DFT results

According to hybrid DFT (HSE06), oxygen-vacancy–hydrogen complex near the interface of an amorphous Al2O3 film on amorphous InGaZnO4 (a-InGaZnO4 side of interface 2, d = 2.5 Å) (remark: one site in one model; the defect moves or rebonds away from this site; a lower state of another sort isn't counted; a lower structure may be missing; the passivant doesn't stay bonded at the defect; includes a wider rearrangement of the stack; not checked against measurements) has a binding energy (positive if bound) relative to interstitial H 4.7 Å into the amorphous InGaZnO4 (Fermi level at the VBM of amorphous InGaZnO4) of -0.79 eV, a binding energy (positive if bound) relative to interstitial H 4.7 Å into the amorphous InGaZnO4 (Fermi level at mid-gap of amorphous InGaZnO4) of -0.79 eV and a binding energy (positive if bound) relative to interstitial H 4.7 Å into the amorphous InGaZnO4 (Fermi level at the CBM of amorphous InGaZnO4) of -0.79 eV.